DFT results

Formula	Symmetry	Case	Method	Result
ordered Sn0.5Si0.25Ge0.25O2	Imm2	-	TPSS	calculated band gap Eg 1.87 eV
CuAu-ordered InGaP2	P-4m2	neutral In vacancy, 32-atom cell	GGA-PBEsol	mean outward relaxation of the nearest neighbours around the defect -0.286 Å; largest displacement magnitude among host-lattice atoms 0.360 Å